Cd₃Pt₂Ca₁₂ [No. 139] / DFT (r2SCAN) / mean atomic volume 31.7 Å³/atom
NaV2O4 [Pnma] / r²SCANh / maximum local moment m_max 1.20 μ_B / saturation magnetic polarisation J_s 0.50 T / energy of the lowest non-ferromagnetic order relative to the ferromagnetic state 13 meV per magnetic atom
HAsO₃ [No. 1] / DFT (r2SCAN) / mean atomic volume 12.0 Å³/atom
Pt₂RhCe [No. 152] / DFT (r2SCAN) / E_f -0.91 eV/atom
Ca₅Mn₂O₁₂H₈ [No. 2] / r²SCAN+U+rVV10 / maximum local moment m_max 3.30 μ_B / saturation magnetic polarisation J_s 0.00 T / energy of the lowest non-ferromagnetic order relative to the ferromagnetic state -41 meV per magnetic atom
Fe₈LaBa [No. 123] / DFT (r2SCAN) / maximum local moment m_max 2.93 μ_B / saturation magnetic polarisation J_s 0.00 T / magnitude of the spin polarisation of the Fermi-level density of states 0.0 % / energy of the lowest non-ferromagnetic order relative to the ferromagnetic state -33 meV per magnetic atom
AgSrSb [No. 194] / hybrid DFT (HSE06) / computed band gap 0.48 eV
NiCrP₂ [No. 194] / DFT (r2SCAN) / E_f -0.43 eV/atom
Bi₂Au₂AgK₃ [No. 12] / r²SCAN+rVV10 / E_f -0.32 eV/atom
CoKH₈ [No. 119] / DFT (r2SCAN) / energy above the convex hull of competing phases 81 meV/atom
Mn₂MgSr₂Sb₂O₂ [No. 139], double counting: following, kelvin: 600 / PBEsol+DMFT at 600 K / proportion of states on the magnetic ions at that gap's poorer edge 27 %
GaNa₂H₅ [No. 12] / DFT-PBE / mean atomic volume 15.0 Å³/atom